First-principles data

[r2SCAN on r2SCAN+rVV10 geometries] α-cristobalite SiO2(101) with 4.9 single silanols per nm², O atom (in C3H9O3Si; bonded to O and Si; accepting an H bond from O) of the adsorbed product of the step O-SiMe3* + O3 → O-SiMe2(OOOMe)* (earlier: SiMe3(NMe2) binds at O-H and loses NMe2 as HNMe2), coverage 0.61 per nm² (remark: the product may have lower forms): ground-state q_Bader(O) = -0.80 e
[r2SCAN on r2SCAN+rVV10 geometries] hydroxylated m-HfO2(001) at a bridging OH coverage of 7.6 nm⁻², O atom (in C5H7O2; bonded to C; accepting 2 H bonds from O) of reacted acetylacetone (enol) (split into C5H7O2 (on Hf) and H (on O)), θ = 0.95 nm⁻² (remark: other products may be lower): ground-state q_Bader(O) = -1.24 e, O Bader charge (core-hole state, incl. hole charge) = -0.74 e, adsorbate Bader electron gain in the core-hole state (overstates charge transfer) = 0.15